DFT results

alpha-sodium disulfide (11$\bar{2}$0) was studied in r²SCAN+rVV10, where its specific surface energy equals 0.4 J m-2.
BaSn$_{3}$ (30$\bar{3}$1) (P6$_{3}$/mmc) was studied in r²SCAN+rVV10, where its specific surface energy equals 0.6 J m-2.
A (20$\bar{2}$3)-oriented surface of CrN$_{2}$ (chromium dinitride) (P6$_{3}$/mmc) (no spin) was studied in r2SCAN meta-GGA (remark: may be polar), where its specific surface energy equals 2.8 J m-2.
Within r2SCAN meta-GGA, MgFeRh$_{2}$ (331) (Fm$\bar{3}$m) is found to have a specific surface energy of 2.1 J m-2.
La$_{2}$O(O$_{2}$)$_{2}$ (001) (C2/m) was studied in r2SCAN meta-GGA, where its specific surface energy equals 0.6 J m-2.
Within r2SCAN meta-GGA, Mn$_{2}$TaGa (210) (Fm$\bar{3}$m) is found to have a specific surface energy of 2.0 J m-2.
Within r2SCAN meta-GGA, the (100) surface of Hf3WC4 (Cmmm) is found to have a specific surface energy of 1.8 J m-2.
MgTaAs$_{2}$ (11$\bar{2}$0) (P6$_{3}$/mmc) was studied in r2SCAN meta-GGA, where its specific surface energy equals 1.1 J m-2.
Within r2SCAN meta-GGA, MgMnN$_{2}$ (112) (I$\bar{4}$2d) is found to have a specific surface energy of 1.3 J m-2.
TiTa$_{2}$N$_{2}$ (01$\bar{1}$8) (R$\bar{3}$m) was studied in r2SCAN meta-GGA, where its specific surface energy equals 2.3 J m-2.
corundum-type gallium oxide (01$\bar{1}$2) was studied in r²SCAN+rVV10, where its specific surface energy equals 1.8 J m-2.
inverse spinel copper(II) gallate (001) (Imma) was studied in r2SCAN meta-GGA, where its specific surface energy equals 1.2 J m-2.
BaSnAs$_{2}$ (211) (I4/mcm) was studied in r2SCAN meta-GGA, where its specific surface energy equals 0.5 J m-2.
Within r2SCAN meta-GGA, Ba$_{2}$ScGaSnO$_{3}$ (001) (P4/nmm) is found to have a specific surface energy of 0.6 J m-2.
Within r2SCAN meta-GGA, Sc$_{3}$Ga$_{5}$O$_{12}$ (100) (P2$_{1}$/m) (another cut) is found to have a specific surface energy of 0.8 J m-2.
Ba$_{2}$O (0001) (P$\bar{3}$m1) was studied in r²SCAN+rVV10, where its specific surface energy equals 0.5 J m-2.
Within r2SCAN meta-GGA, the (001) surface of Li5AlTe4 (P21/m) is found to have a specific surface energy of 0.2 J m-2.
Within r2SCAN meta-GGA, the (100) surface of CsBa7Sc4Nb4O24 (P-43m) is found to have a specific surface energy of 1.0 J m-2.
Bi$_{2}$(CN$_{2}$)$_{3}$ (01$\bar{1}$2) (R$\bar{3}$c) was studied in r2SCAN meta-GGA, where its specific surface energy equals 0.2 J m-2.
Lu$_{3}$Bi(BO$_{3}$)$_{4}$ (2$\bar{1}$$\bar{1}$3) (R3) was studied in r2SCAN meta-GGA, where its specific surface energy equals 1.1 J m-2.
Within r2SCAN meta-GGA, TaPtAl (331) (F$\bar{4}$3m) (remark: may be polar) is found to have a specific surface energy of 2.5 J m-2.
Zr$_{2}$NiP$_{2}$ (10$\bar{1}$3) (P6$_{3}$/mmc) (no spin) was studied in r2SCAN meta-GGA, where its specific surface energy equals 1.8 J m-2.
The (110) surface of Hg2SnGeAs4 (I-4) was studied in r²SCAN+rVV10, where its specific surface energy equals 0.6 J m-2.
Within r2SCAN meta-GGA, La$_{2}$ScGaO$_{6}$ (001) (P2$_{1}$/c) is found to have a specific surface energy of 1.2 J m-2.